First-principles data

According to r2SCAN, AlAs in No. 216 (uniaxial tension along [100] superimposed on a constant hydrostatic pressure of 4 GPa, other stress components relaxed, stress and strain relative to the hydrostatic state) has an interatomic distance of the most elongated Al-As neighbor pair at 12.5% strain in tension of 2.468 Å, an interatomic distance of the most elongated Al-As neighbor pair at 15% strain in tension of 2.482 Å, an interatomic distance of the most elongated Al-As neighbor pair at 17.5% strain in tension of 2.498 Å, an interatomic distance of the most elongated Al-As neighbor pair at 20% strain in tension of 2.515 Å, an interatomic distance of the most elongated Al-As neighbor pair at 22.5% strain in tension of 2.534 Å and an interatomic distance of the most elongated Al-As neighbor pair at 25% strain in tension of 2.553 Å.